Crystal	Space group	experiment	Functional	Result
SrMg2In2	I4/mmm	-	DFT-r2SCAN	electrical resistivity at 300 K 19.1 μΩ·cm
Li2MgSi	R-3m	-	DFT-r2SCAN	magnetic moment per atom 0.00 μB/atom
Nb2CSe2	P-3m1	-	vdW-DF3-opt2	formation energy per atom -0.85 eV/atom
NaSnCl3	Pnma	-	DD-r2SCANH with spin-orbit coupling	DD-r²SCANH Eg(min. direct) − Eg(fundamental) 0.08 eV
Cs2O2	Immm	-	a calculation of effective masses (r2SCAN on HSE06's structure, without spin-orbit coupling)	smallest principal effective mass of holes 1.58 m₀; mh* along the heaviest direction 2.88 m₀; vertical energy spacing from the valence band edge to the next band below 0.67 eV; minimum CB to CB+1 separation ΔE_min around the CBM 0.44 eV; smallest separation ΔE_min to the next band for near-edge hole states 0.52 eV
AcAlSi	I41md	-	DFT-PBEsol	ρel-ph (T = 300 K, lowest-resistivity direction) 33.36 μΩ·cm; ρ_max/ρ_min over crystal directions 1.37; resistivity due to phonon scattering at 77 K, calculated with Ziman's formula 4.95 μΩ·cm; phonon-limited temperature coefficient of resistivity α (300 K) 0.38 % per K; Drude scattering time τ at 300 K 44.5 fs; unscreened plasma energy ħω_p calculated with the PBEsol functional 1.73 eV
KInZrBr6	R3	-	r2SCAN+rVV10	density 4.18 g/cm³; energy relative to the most stable decomposition products 7 meV/atom; crystal binding energy relative to isolated atoms 3.58 eV/atom
Ta2NbPd2	I4/mmm	-	DFT-r2SCAN	root-mean-square band velocity at EF 4.66 10⁵ m/s
NaSi2BO6	P43	-	DFT-r2SCAN	static k value 5.9
TaOsSb	F-43m	-	DFT-r2SCAN	magnetic moment per atom 0.00 μB/atom
LiDyTi2O6	Pmc21	-	DFT-r2SCAN	electronic contribution to the dielectric constant 5.05; minimum optical phonon frequency at q = 0 120 1/cm; top of the phonon spectrum at Γ with the LO–TO correction applied 865 1/cm; mean polar phonon frequency 252 1/cm
GdH2	Fm-3m	density 7.08 g/cm³	DFT-r2SCAN	density 7.16 g/cm³; energy relative to the most stable decomposition products -23 meV/atom; crystal binding energy relative to isolated atoms 3.64 eV/atom; electronic DOS g(EF) 0.23 per eV per atom